Computed values

crystal, space group, system, theory, result
La-Y-Cu compound LaYCu2, "Amm2, no. 38", lattice fixed to that of LaYPd2, HSE06, DOS within ~0.2 eV of EF 0.684 states/eV per atom; average band velocity magnitude at EF 3.377 10⁵ m/s
BaSrIr4Ge4 (barium strontium iridium germanide), "Cmmm, no. 65", -, r2SCAN+SOC, DOS within ~0.2 eV of EF 0.259 states/eV per atom
SbRh3, "Pm-3m, no. 221", (001) plane strained biaxially by +1.2%, SCAN, DOS within ~0.2 eV of EF 0.451 states/eV per atom; average band velocity magnitude at EF 3.718 10⁵ m/s; energy relative to the unstrained structure 7.145 meV per atom; average in-plane stress (σxx + σyy)/2 (tensile > 0) 4.174 GPa
In2Ga2NSb3, P3m1, -, HSE06, DOS within ~0.2 eV of EF 0.113 states/eV per atom